Calculated properties

Task: estimate the LC-ωPBE-D3(BJ)/SMD//B3LYP-D4 result for the aqueous cleavage of the Si-N bond of Si(OH)3-NHSi(NH2)3 (a cluster model of silicon nitride) by HF2⁻ (3 further explicit waters, etchant at 1 mol/L, associative path) (remark: this method missed its lab check).
Answer: Gibbs energy of the reactant complex relative to the separated reactants (25 °C) -5.5 kJ/mol, Gibbs energy of the first transition state relative to the separated reactants (Si-F forms, 25 °C) 56.5 kJ/mol, Gibbs energy of the intermediate relative to the separated reactants (adduct, 25 °C) -2.4 kJ/mol and Gibbs energy of the product complex relative to the separated reactants (25 °C) -23.9 kJ/mol

Task: estimate the PBEsol on r2SCAN+rVV10 geometries result for a ferroelectric Pca2_1 Hf0.5Zr0.5O2(001) film sandwiched between Ti-terminated TiN(111) electrodes under short-circuit conditions (8 cation planes thick, ordered alloy, rock-salt TiN strained to fit the film, abrupt single-domain model, polarization counted from cubic fluorite, with 1/2 O added and 1/2 H added for each outermost cation at its top interface, at the top electrode) (remark: the same calculation in r2SCAN+rVV10 missed its lab check; includes any change in the interface's bonding).
Answer: change in the electron barrier on polarization switching (pointing away from the electrode minus toward it) -0.25 eV